Simulation summary

Q: What does harmonic transition-state theory on optB88-vdW//rev-vdW-DF2 give for the reaction Mo(PhEt)2* → Mo(cyclo[C(CHCH3)CHCHCHCHCH])(PhEt)* + H* on Mo(110) precovered with 9.1 CO per nm² (1.75 nm² cell, PhEt: ethylbenzene) (remark: the same calculation in rev-vdW-DF2 missed its lab check on clean surfaces' barriers; any barrier to entering the layer is left out; may be too fast, as any rise to the separated fragments isn't counted)?
A: The log10 of the reactive sticking coefficient at 300 °C, neglecting site blocking by the layer is 0.0.

Task: estimate the harmonic transition-state theory on optB88-vdW//rev-vdW-DF2 result for HCOOH* → COOH* + H* on Ru(10-15) with 2.4 nm⁻² of preadsorbed N,N'-dimethylacetamidinate (1.69 nm² cell, Me-amd: N,N'-dimethylacetamidinate) (remark: the same calculation in rev-vdW-DF2 missed its lab check on clean surfaces' barriers; any barrier to entering the layer is left out; no saddle, as the path falls straight to the products).
Answer: log10 of the reactive sticking coefficient at 300 °C, neglecting site blocking by the layer 0.0

Q: What does harmonic transition-state theory on r²SCAN+rVV10//rev-vdW-DF2 give for the reaction (CH3)3CNH2* → CH3C(CH2)(CH3)NH2* + H* on Rh(111) precovered with 1.9 (MeCp) per nm² (1.57 nm² cell) (remark: the same calculation in rev-vdW-DF2 missed its lab check on clean surfaces' barriers; any barrier to entering the layer is left out; the slab's lower magnetic state isn't used; may be too fast, as any rise to the separated fragments isn't counted)?
A: The log10 of the reactive sticking coefficient at 300 °C, neglecting site blocking by the layer is 0.0.